DFT results

r2SCAN+rVV10 run on GeH2 in P43212 finished: theoretical VBM–CBM gap = 1.28 eV
PET-OMAD-S (machine-learned potential) run on rhombohedral V2AuC in #160 finished: bulk modulus = 198 GPa